Calculated properties

* amorphous multicomponent oxide with In, Ga and Zn cations in a mole ratio of 2:1:1, O atom (bonded to 2 In and 1 Ga at 1.89 to 2.08 Å), defect-free quenched configuration #6: LAK on r2SCAN geometries (remark: such values missed their lab check; a learned potential made the glass) quadrupole coupling C_Q of ¹⁷O 3.57 MHz
* MoSi2 (I4/mmm), free-standing 1.81 nm thick (110) film, 8 atomic layers, with 5.6 H atoms/nm² adsorbed in an ordered layer on the top face: RPBE on rescaled r2SCAN geometries (remark: this method missed its lab check on elements' work functions) work function (mean of the top and bottom faces) 4.71 eV
* Ga-Zn-O in the amorphous phase (Ga:Zn at. ratio 1:1), O atom (neighbours Ga at 1.84 Å (which has 4 O), Ga at 1.96 Å (5 O), Zn at 2.02 Å (4 O); 1.92 Å from the defect) at an O vacancy (charge +2; the missing O was bonded to 2 Ga and 1 Zn; nearest metals Ga at 1.9 Å, Ga at 2.0 Å, Zn at 2.2 Å, Zn at 3.1 Å and Ga at 3.2 Å): HSE06 on r2SCAN geometries (remark: such values missed their lab check; a learned potential made the glass) quadrupole coupling C_Q of ¹⁷O 5.60 MHz, field-gradient asymmetry η 0.75
* C (Fd-3m), O on C's site next to O on C's site, in its lowest form at each charge: r2SCAN meta-GGA (remark: the spin is unsure) relaxation volume (charge 0) 6.1 Å³, slope of the formation energy with tensile biaxial strain in the (001) plane (charge 0, minimum over orientations) -440 meV/%, slope of the formation energy with tensile biaxial strain in the (001) plane (charge 0, maximum over orientations) -45 meV/%, slope of the formation energy with tensile strain under uniaxial stress along [110] (charge 0, minimum over orientations) -272 meV/%, slope of the formation energy with tensile strain under uniaxial stress along [110] (charge 0, maximum over orientations) 126 meV/%